hybrid DFT (HSE06) run on Cu2Ga2SeTe3 (space group C2), -3.6% biaxial strain in the (001) plane, other dimensions held finished: lowest optical phonon at the zone centre (negative if imaginary) = 52.16 cm⁻¹
SCAN run on Ba3Hf2ZrO9 (space group Cmmm) (remark: doubtful: it includes the strain energy of another functional's geometry) finished: energy of formation = -3.74 eV/atom